DFT results

1. W2C (P-31m), interstitial N (N_i) diffusion, at rest N takes a site of C and pushes that atom out, at the highest saddle for diffusion in three dimensions, N next to 6 W and 1 C, host C displaced off the lattice sites: r2SCAN (remark: rough, from a coarse k-mesh) trace of the relaxation volume tensor 7.6 Å³
2. m-HfO2 (001) slab in vacuum (P21/c, 6 cation layers), 2×1 cell, bare, doped with 1 Ta for Hf and 1 N for O per 53 Å² cell, dopants in the outermost cation layer: PBEsol on r2SCAN+rVV10 geometries (remark: the same calculation in r2SCAN+rVV10 missed its lab check) Ta dopant segregation energy from the center of the film (negative favors segregation) -0.626 eV per Ta
3. a-InGaZnO (In:Ga:Zn = 2:1:2), In atom (bonded to 5 O; 3.56 Å from the defect) at an O vacancy holding one H (charge -1; as H on metal; the missing O was bonded to 1 Ga and 3 Zn; nearest metals Zn at 1.7 Å, Ga at 2.1 Å, Zn at 2.5 Å, Zn at 2.8 Å and In at 2.8 Å): LAK on r2SCAN geometries (remark: such values missed their lab check, which had only other elements; a learned potential made the glass; it may ionize in a larger cell; metals trap two of the electrons, and in HSE06 such forms are almost never as stable as charge +1; the sign means little, as η is near 1) ¹¹⁵In NMR quadrupolar coupling parameter C_Q -94 MHz
4. Si(100)-(2×1), with one H on each dimer atom, band of the C-C stretch of CH bonded to two C and Hf (mixed with the bend of CH bonded to two C and Hf; C-C stretch of CH3 bonded to C; the highest in wavenumber of 3 such; 2 modes per cell) at the reacting site after the step Si-H* + Hf(MeCp)2Me(OMe) → Si-Hf(MeCp)2(OMe)* + CH4, 1.2 nm² cell: r2SCAN+rVV10 (remark: the product may have lower forms) average interatomic distance in the bonds that stretch 1.413 Å, bond-parallel Cartesian force constant k∥ between the two bonded atoms 29.0 eV/Å², share of the assigned vibration in the band 44 %
5. GaP (F-43m), Ni_i at the P core of the full 60° dislocation, Burgers vector 1/2⟨110⟩, line along ⟨110⟩, glide plane (111), core structure: glide set, with a 5/7 ring and a single period, one defect per 15.4 Å of line: r2SCAN nearest-neighbour distance of Ni in the bulk, charge state 0 2.26 Å, net charge on the nickel atom from Löwdin population analysis, for the bulk defect with total charge 0 0.52 e, defect-induced volume change upon relaxation in the bulk, charge 0 6.0 Å³
6. VN/GaN/VN stack in short circuit ((0001)-oriented wurtzite film, V-terminated (111) electrodes), 8 cation planes thick, rock-salt VN strained to fit the film, single domain: HSE06 band edges on the r2SCAN+rVV10 line-up (remark: this method missed its lab check; an interface reacted; carriers spilled into the film in r2SCAN+rVV10, so barriers and fields reflect a pinned band edge, not the interface; in GaN, electron barriers came out too high and hole barriers too low) electron barrier Φe at the interface with negative bound polarization charge -0.37 eV, EC − EF at the interface that the polarisation points towards 1.85 eV, Φp (P pointing away from the interface) 3.58 eV, hole Schottky barrier height with polarization pointing toward the interface 1.36 eV
7. HfO2 (Pca21), Mg on Hf's site next to Ta on Hf's site, charge 0, spin 1/2, about C1 symmetry, nucleus: O with 3 Hf at 2.01 to 2.22 Å, 2.58 Å from the atom with the most spin: PBEsol on HSE06 geometries (remark: this charge is never the stable one; the electron may be partly the host's own) isotropic part of the ¹⁷O hyperfine tensor -8.98 MHz, anisotropic ¹⁷O hyperfine coupling constant b (A∥ = a + 2b) -17.2 MHz, ¹⁷O quadrupolar coupling constant CQ 1.76 MHz, Voronoi spin population of the atom 0.108 electrons
8. a-InGaZnO (In:Ga:Zn = 4:1:1), O atom (of a hydroxyl; neighbours In at 2.20 Å (which has 6 O), In at 2.21 Å (6 O), In at 2.38 Å (5 O); H at 0.967 Å; 0.97 Å from the defect) at interstitial H (charge +1; as a hydroxyl; nearest metals In at 2.6 Å, In at 2.7 Å, In at 2.7 Å, In at 3.0 Å and In at 3.1 Å): LAK on r2SCAN geometries (remark: such values missed their lab check; a learned potential made the glass) ¹⁷O quadrupolar coupling constant C_Q -6.80 MHz, asymmetry ηQ of the quadrupole coupling tensor 0.48